DFT results

| Crystal | Case | Theory | Remark | Result |
|---|---|---|---|---|
| amorphous SiO2 with 4.1×10¹⁴ OH/cm² | reaction O-H* + AlMe2(OiPr) → O-AlMe(OiPr)* + CH4 (AlMe2(OiPr) = isopropoxodimethylaluminium) at a full inhibitor layer of (dimethylamino)trimethylsilane (bound by SiMe3(NMe2) + H* → SiC3H9* + C2H7N; 2.8 per nm²), less one molecule per cell,, 1.45 nm² supercell, gas pressure 10 Pa | transition-state theory on ωB97M-V//r²SCAN+rVV10 | not checked against measurements; an unconfirmed saddle; one patch of a glass that a learned potential made; the slab has a lower form; with estimated vibrations | common logarithm of the forward reaction rate coefficient (per second, from the adsorbed state) at 250 °C 5.7 |
| pristine Ru(0001) | reaction Ru(chd)(CO)3 → C9H7O3Ru* + H* (by C-H scission; Ru(chd)(CO)3 = tricarbonyl(1,3-cyclohexadiene)ruthenium) at a full inhibitor layer of butylphosphonic acid (bound by BuPO3H2 → PC4H10O3* + ½ H2; 5.7 per nm²), 1.57 nm² supercell, gas pressure 10 Pa | transition-state theory on optB88-vdW//r²SCAN+rVV10 | not checked against measurements; a surface atom is drawn up, over an unknown barrier; from a constrained structure, not a true saddle; the reference layer relaxed to a lower form; with estimated vibrations | common logarithm of the forward reaction rate coefficient (per second, from the adsorbed state) at 250 °C -51.9 |
| pristine W(110) | reaction AlMe3 → AlMe2* + Me* (AlMe3 = trimethylaluminium) at a full inhibitor layer of (dimethylamino)trimethylsilane (bound by SiMe3(NMe2) → SiC5H14N* + ½ H2; 2.0 per nm²), less one molecule per cell,, 1.48 nm² supercell, gas pressure 10 Pa | transition-state theory on optB88-vdW//r²SCAN+rVV10 | not checked against measurements; with estimated vibrations | common logarithm of the forward reaction rate coefficient (per second, from the adsorbed state) at 250 °C 12.1 |
| amorphous Al2O3 with 7.2×10¹⁴ OH/cm² | reaction [C2H3O2]* + AlMe2(OiPr) → Me* + [C2H3O2]AlMe(OiPr)* (AlMe2(OiPr) = isopropoxodimethylaluminium) at a full inhibitor layer of acetic acid (bound by AcOH + OH* → C2H3O2* + H2O; 5.4 per nm²), 1.11 nm² supercell, gas pressure 10 Pa | transition-state theory on ωB97M-V//r²SCAN+rVV10 | not checked against measurements; one patch of a glass that a learned potential made; the reference layer relaxed to a lower form; the slab has a lower form; with estimated vibrations | common logarithm of the forward reaction rate coefficient (per second, from the adsorbed state) at 250 °C -9.4 |
| amorphous TiO2 with 4.1 OH per nm² | reaction HfCp(OMe)3 → Hf(C5H5)(OMe)2* + OMe* (HfCp(OMe)3 = (cyclopentadienyl)trimethoxohafnium), 1.46 nm² cell, gas at 10 Pa | transition-state theory on HSE06-D3(BJ)//r²SCAN+rVV10 | r2SCAN+rVV10 missed its lab check on sticking probabilities; one patch of a glass that a learned potential made; the saddle may be that of another motion; with estimated vibrations | common logarithm of the forward reaction rate coefficient (per second, from the adsorbed state) at 250 °C 7.8 |
| Si(100) (2×1) reconstructed surface with every dimer atom capped by one H | reaction Si-H* + Mo(NMe2)4 → Si-NMe2* + MoH(NMe2)3 (Mo(NMe2)4 = tetrakis(dimethylamido)molybdenum), 1.18 nm² supercell, gas pressure 10 Pa | transition-state theory on rev-vdW-DF2//r²SCAN+rVV10 | this method missed its lab check on sticking probabilities; an electron probably moves on adsorption; from a constrained structure, not a true saddle; with estimated vibrations | common logarithm of the forward reaction rate coefficient (per second, from the adsorbed state) at 250 °C 4.4 |
| amorphous HfO2 with 6.7 OH per nm² | reaction MoO2Cl2 → MoO2Cl* + Cl*, 1.19 nm² cell, gas at 10 Pa | transition-state theory on ωB97M-V//r²SCAN+rVV10 | r2SCAN+rVV10 missed its lab check on sticking probabilities; a higher saddle may lie on the way; one patch of a glass that a learned potential made; other bonds change too; the saddle may be that of another motion | common logarithm of the forward reaction rate coefficient (per second, from the adsorbed state) at 250 °C 11.0 |
| pristine Cu(111) | reaction [C4H9S]* + CoCp2 → C5H5* + [C4H9S]Co(C5H5) (CoCp2 = bis(cyclopentadienyl)cobalt) at a full inhibitor layer of butanethiol (bound by BuSH → C4H9S* + ½ H2; 6.1 per nm²), 1.48 nm² supercell, gas pressure 10 Pa | transition-state theory on optB88-vdW//r²SCAN+rVV10 | not checked against measurements; an inhibitor lifts off the surface, over an unknown barrier; from a constrained structure, not a true saddle; with estimated vibrations | common logarithm of the forward reaction rate coefficient (per second, from the adsorbed state) at 250 °C -25.2 |
| amorphous WO3 surface bearing 4.1 OH groups per square nanometer, a model of the native oxide on W metal | reaction [C4H12NSi]H* + MoCl5 → [C4H12NSi]MoCl4* + HCl at a full inhibitor layer of bis(dimethylamino)dimethylsilane (bound by SiMe2(NMe2)2 + 2 H* → SiC4H13N* + C2H7N; 2.0 per nm²), less one molecule per cell,, 1.46 nm² supercell, gas pressure 10 Pa | transition-state theory on HSE06-D3(BJ)//r²SCAN+rVV10 | not checked against measurements; from a constrained structure, not a true saddle; one patch of a glass that a learned potential made; with estimated vibrations | common logarithm of the forward reaction rate coefficient (per second, from the adsorbed state) at 400 °C -12.4 |
| amorphous Ta2O5 with 4.7×10¹⁴ OH/cm² | reaction Ru(acac)3 → Ru(acac)2* + acac* (Ru(acac)3 = tris(acetylacetonato)ruthenium), 1.27 nm² supercell, gas pressure 10 Pa | transition-state theory on rev-vdW-DF2//r²SCAN+rVV10 | this method missed its lab check on sticking probabilities; a lower path may exist; crowded by its periodic images; one patch of a glass that a learned potential made; other bonds change too; the saddle may be that of another motion; the slab has a lower form; with estimated vibrations | common logarithm of the forward reaction rate coefficient (per second, from the adsorbed state) at 250 °C -9.5 |
| pristine Mo(110) | reaction Mo(NtBu)2(NMe2)2 → Mo(NtBu)(NMe2)2* + NtBu* (Mo(NtBu)2(NMe2)2 = bis(tert-butylimido)bis(dimethylamido)molybdenum) at a full inhibitor layer of (dimethylamino)trimethylsilane (bound by SiMe3(NMe2) → SiC5H14N* + ½ H2; 2.0 per nm²), 1.54 nm² supercell, gas pressure 10 Pa | transition-state theory on rev-vdW-DF2//r²SCAN+rVV10 | not checked against measurements; from a constrained structure, not a true saddle; its electronic state is in doubt; the inhibitors move aside, over an unknown barrier; with estimated vibrations | common logarithm of the forward reaction rate coefficient (per second, from the adsorbed state) at 250 °C -34.5 |
| β-Si3N4(0001) with 6.0 × 10¹⁴ cm⁻² OH and 6.0 × 10¹⁴ cm⁻² NH | reaction O-H* + Ru(cymene)(chd) → O-Ru(chd)(cymene·H)* (Ru(cymene)(chd) = (1,3-cyclohexadiene)(p-cymene)ruthenium), 1.50 nm² supercell, gas pressure 10 Pa | transition-state theory on HSE06-D3(BJ)//r²SCAN+rVV10 | r2SCAN+rVV10 missed its lab check on sticking probabilities; a lower path may exist; the saddle may be that of another motion; the slab has a lower form; with estimated vibrations | common logarithm of the forward reaction rate coefficient (per second, from the adsorbed state) at 250 °C -4.2 |
| m-ZrO2(-111) hydroxylated with 4.5 bridging OH nm⁻² | reaction O-H* + Ru(tmm)(CO)3 → O-Ru(CO)3(tmm·H)* (Ru(tmm)(CO)3 = tricarbonyl(trimethylenemethane)ruthenium) at a full inhibitor layer of butanethiol (bound by BuSH + OH* → C4H9S* + H2O; 3.0 per nm²), 1.33 nm² supercell, gas pressure 10 Pa | transition-state theory on HSE06-D3(BJ)//r²SCAN+rVV10 | not checked against measurements; with estimated vibrations | common logarithm of the forward reaction rate coefficient (per second, from the adsorbed state) at 250 °C -0.2 |
| bare TiN(100) surface | reaction toluidine → C7H8N* + H* (by C-H scission, with the H going to the surface's N; toluidine = p-toluidine), 1.16 nm² supercell, gas pressure 10 Pa | transition-state theory on optB88-vdW//r²SCAN+rVV10 | r2SCAN+rVV10 missed its lab check on sticking probabilities; with estimated vibrations | common logarithm of the forward reaction rate coefficient (per second, from the adsorbed state) at 250 °C 1.3 |
| amorphous MoO3 with 4.1 OH per nm² (a model of molybdenum's native oxide) | reaction Ru(EtCp)2 → C14H17Ru* + H* (by C-H scission; Ru(EtCp)2 = bis(ethylcyclopentadienyl)ruthenium), 1.46 nm² cell, gas at 10 Pa | transition-state theory on optB88-vdW//r²SCAN+rVV10 | r2SCAN+rVV10 missed its lab check on sticking probabilities; a lower path may exist; an electron probably moves on adsorption; its electronic state is in doubt; one patch of a glass that a learned potential made; the adsorbed molecule is an ion; with estimated vibrations | common logarithm of the forward reaction rate coefficient (per second, from the adsorbed state) at 250 °C -2.2 |
| Si0.5Ge0.5(100), with OH on each dimer's Si and H on its Ge, on alternate sides of the row | reaction Ge-H* + aniline → Ge-NHPh* + H2, 1.22 nm² cell, gas at 10 Pa | transition-state theory on optB88-vdW//r²SCAN+rVV10 | r2SCAN+rVV10 missed its lab check on sticking probabilities; one random arrangement of the alloy; with estimated vibrations | common logarithm of the forward reaction rate coefficient (per second, from the adsorbed state) at 250 °C -3.7 |
| native oxide of Co metal (wurtzite CoO(0001) model, 5.7 bridging OH groups per nm²) | reaction [C2H3O2]* + MoO2Cl2 → Cl* + [C2H3O2]MoO2Cl* at a full inhibitor layer of acetic acid (bound by AcOH + OH* → C2H3O2* + H2O; 5.7 per nm²), less one molecule per cell,, 1.40 nm² supercell, gas pressure 10 Pa | transition-state theory on optB88-vdW//r²SCAN+rVV10 | not checked against measurements; from a constrained structure, not a true saddle; this method nearly closes the oxide's gap; with estimated vibrations | common logarithm of the forward reaction rate coefficient (per second, from the adsorbed state) at 400 °C 1.5 |